Task: estimate the PBEsol result for Zn$_\text{i}$ in wurtzite aluminum nitride (space group P6$_{3}$mc, hexagonal) (uncharged).
Answer: Zn–Al distance (2nd to 3rd nearest Al atoms) 2.35 angstrom, Zn–Al stretching force constant for the 2nd to 3rd nearest Al atoms 7.5 eV/Å², interatomic distance r between Zn and its 4th–5th closest Al atoms 2.50 angstrom and radial spring constant between zinc and the 4th to 5th closest aluminum atoms 3.9 eV/Å²